Computed values

| Compound | Space group | Functional | Remark | SrGeO2–SrPbO2 mixing energy (Pmmn endmembers as reference) [meV per atom] |
|---|---|---|---|---|
| Sr2PbGeO4 | Pmm2, No. 25 | DFT-PBEsol | doubtful: the cell and its end members may not have kept one structure | 0.143 |